Computed values

r²SCAN+rVV10 gives P63/mmc BaNiO3(11-20) on F-43m CdTe(110) an interfacial work of separation of 0.484 J/m², a shortest nearest-neighbour distance across the interface of 1.99 Å and an interfacial dipole of 0.320 eV. r²SCAN+rVV10 gives the L10 NbIr (101)/hexagonal TiSe (10-10) interface an interfacial work of separation of 2.57 J/m², a shortest nearest-neighbour distance across the interface of 2.47 Å and a ΔΦ (NbIr relative to TiSe) of 0.494 eV. r²SCAN+rVV10 gives the cubic NaBr (100)/tetragonal Rb2HgO2 (001) interface an interfacial work of separation of 0.245 J/m², a shortest nearest-neighbour distance across the interface of 3.41 Å and an interfacial dipole of 1.19 eV. r²SCAN+rVV10 predicts that the tetragonal SrHCl (001)/InSe (0001) (P63/mmc) interface has an interfacial work of separation of 0.178 J/m², a shortest nearest-neighbour distance across the interface of 3.41 Å and an interfacial dipole of -0.0809 eV. r²SCAN+rVV10 predicts that the cubic SrCl2 (110)/rhombohedral Sr2NI (0001) interface has an interfacial work of separation of 0.187 J/m², a shortest nearest-neighbour distance across the interface of 3.52 Å and an interfacial dipole of 0.394 eV. r²SCAN+rVV10 predicts that Fm-3m CaF2(110) on P2/c GdTaO4(001), fit 3 has an interfacial work of separation of 1.18 J/m², a shortest nearest-neighbour distance across the interface of 2.21 Å and an interfacial dipole of -2.07 eV. r²SCAN+rVV10 gives P-3m1 MgCl2(0001) on P-3m1 Hf2N2S(0001), fit 2 an interfacial work of separation of 0.239 J/m², a shortest nearest-neighbour distance across the interface of 3.30 Å and an interfacial dipole of -0.222 eV. r²SCAN+rVV10 predicts that the β-Ta2N (10-10)/orthorhombic Mo2C (010) interface has an interfacial work of separation of 6.93 J/m², a shortest nearest-neighbour distance across the interface of 2.13 Å and a ΔΦ (Ta2N relative to Mo2C) of -0.184 eV.